Computed values

Al1 As1 In2 P2 (space group No. 156) was studied in PBEsol, where its atomic volume equals 25 A^3/atom.

Hf2 K1 La1 O6 (space group No. 38) (pressure: 8 GPa) was studied in PBEsol, where its cell length a equals 8.128 Å, its unit cell dimension b equals 5.663 Å, its c equals 5.664 Å, its mass per unit volume equals 8.039 g/cm³, its average distance from each atom to its closest neighbor equals 2.163 Å and its min. O–1NN distance equals 2.005 Å.

Br1 Cl3 K4 (space group No. 47) (biaxially strained by -1.2% in the (010) plane) was studied in LAK, where its calculated band gap Eg equals 5.8 eV.

Within PBE, Ce2 O6 Zr1 (space group No. 71) is found to have a maximum distance from Ce to its first-shell neighbors of 2.375 Å.